Calculated properties

| compound | space group | case | functional | result |
|---|---|---|---|---|
| SnInSb | No. 186 | - | PBEsol | DOS within ~0.2 eV of EF 0.395 states/eV per atom |
| Au4HfScSi2 | No. 38 | -1.6% (001) biaxial strain | HSE06 | DOS within ~0.2 eV of EF 0.208 states/eV per atom; E_strain 7.370 meV per atom; direction-averaged in-plane stress σip (positive for tension) -4.346 GPa |
| AlPd2Ni3 | No. 12 | - | LDA (VWN) | DOS within ~0.2 eV of EF 1.108 states/eV per atom |
| Cu3Ir2Ni | No. 47 | - | HSEsol | DOS within ~0.2 eV of EF 0.475 states/eV per atom |
| Al5Cr2V2 | No. 71 | +2% (001) biaxial strain | optPBE-vdW | DOS within ~0.2 eV of EF 0.752 states/eV per atom; DOS spin polarization near EF -4.02 %; largest local magnetic moment (spin contribution) 1.245 μ_B |
| CoAl2Si2 | C2/m | - | mBEEF | DOS within ~0.2 eV of EF 0.275 states/eV per atom |
| AlFe3Ti2 | No. 123 | uniaxially strained by +3% along [001], zero transverse strain | r²SCAN | DOS within ~0.2 eV of EF 0.862 states/eV per atom; E_strain 11.41 meV per atom; axial stress under uniaxial loading (tensile positive) 10.29 GPa |
| RuSr2S4 | No. 139 | at 1 gigapascals | WC | DOS within ~0.2 eV of EF 0.698 states/eV per atom |